We ran GGA-PBEsol on VW3Ir4 (Imm2) and found that its ΔHf is -0.25 eV/atom.

When the (111) surface of Sc2CrH6 (Fm-3m) (11.2 Å thick layer) is calculated with LDA, the calculated smallest direct gap is 0.750 eV.

When titanium-site iridium (IrTi) in half-Heusler TiPtGe (F-43m) (1 in every 8 substituted) is calculated with LDA (remark: doubtful: the moment doesn't fit the electron count, so bands are partly filled on this k-mesh), the net μ_spin per cell is 0.540 μ_B and the largest on-site spin moment is 0.169 μ_B.

We ran GGA-PBEsol on Au4Ag3Sn2 (C2/m) and found that its volume per atom is 18.2 Å³ per atom.